DFT results

Ge3SSe3Te2 (space group P3m1, trigonal) by r2SCAN+D3(BJ) -> lattice parameter a 3.611 Å, c-axis lattice parameter 19.05 Å, crystal density 5.728 g/cm³, mean nearest-neighbor separation 2.593 Å, minimum distance from Ge to its nearest neighbors 2.483 Å, distance from Ge to its farthest first-shell neighbor 2.558 Å
Pt4CoCuAl6 (space group I4/mmm, tetragonal) by r2SCAN -> lattice parameter a 4.310 Å, c-axis lattice parameter 17.63 Å, crystal density 10.79 g/cm³, mean nearest-neighbor separation 2.571 Å, minimum distance from Al to its nearest neighbors 2.547 Å, distance from Al to its farthest first-shell neighbor 3.050 Å
ZrTa4Mo (space group Amm2, orthorhombic), +1.5% biaxial strain in the (010) plane by r2SCAN -> lattice parameter a 4.816 Å, unit-cell edge length b 3.231 Å, c-axis lattice parameter 14.27 Å, crystal density 13.63 g/cm³, mean nearest-neighbor separation 2.791 Å, minimum distance from Ta to its nearest neighbors 2.762 Å
CdHg2Te3 (space group F222, orthorhombic) by r2SCAN (remark: doubtful: the k-mesh, or the interpolation on it, may be too coarse) -> lattice parameter a 3.313 Å, unit-cell edge length b 8.203 Å, c-axis lattice parameter 24.81 Å
TaNbVN3 (space group P3m1, trigonal), +0.5% biaxial strain in the (0001) plane by r2SCAN -> lattice parameter a 2.905 Å, c-axis lattice parameter 8.392 Å, crystal density 9.928 g/cm³, mean nearest-neighbor separation 2.167 Å, minimum distance from N to its nearest neighbors 2.119 Å, distance from N to its farthest first-shell neighbor 2.224 Å
Sr2CrNbO6 (space group C2/m, monoclinic), spins ferromagnetic by PBEsol -> lattice parameter a 9.593 Å, unit-cell edge length b 5.535 Å, c-axis lattice parameter 5.557 Å, crystal density 5.745 g/cm³, mean nearest-neighbor separation 2.083 Å, β (conventional cell) 125.4 degrees
rutile magnesium difluoride (space group P4_2/mnm, tetragonal), +1% biaxial strain in the (110) plane by r2SCAN -> lattice parameter a 4.637 Å, c-axis lattice parameter 3.077 Å, crystal density 3.128 g/cm³, mean nearest-neighbor separation 1.989 Å, minimum distance from F to its nearest neighbors 1.976 Å, distance from F to its farthest first-shell neighbor 2.013 Å [expt.: unstrained MgF2 (P42/mnm): density 3.18 g/cm³ (Irtran 1); unstrained MgF2 (tetragonal, P42/mnm): a = 4.621 Å]
phenacite-type zinc orthogermanate, -1% uniaxial strain along [0001] by HSE06 -> lattice parameter a 14.35 Å, c-axis lattice parameter 9.456 Å, crystal density 4.743 g/cm³, mean nearest-neighbor separation 1.806 Å, minimum distance from Zn to its nearest neighbors 1.943 Å, distance from Zn to its farthest first-shell neighbor 1.984 Å [expt.: unstrained Zn2GeO4 (R-3): a = 14.19, c = 9.46 Å; unstrained Zn2GeO4 (hexagonal, R-3): density 4.82 g/cm³]